First-principles data

alpha-cristobalite SiO2 (101) surface carrying 4.9 × 10¹⁴ single silanols/cm², band of the rock of CH2 bonded to C and Zn (mixed with the motion of the slab's own bonds; one mode per cell) at the reacting site after the step O-SiMe3* + ZnEt2 → O-ZnEt* + SiMe3Et (earlier: SiMe3(NMe2) binds at O-H and loses NMe2 as HNMe2), 1.6 nm² cell / GGA-PBEsol (remark: not checked against measurements; the product may have lower forms; less sure, as it couples to atoms that were held) / IR intensity per cell from the dynamic dipole normal to the surface 2.5 km/mol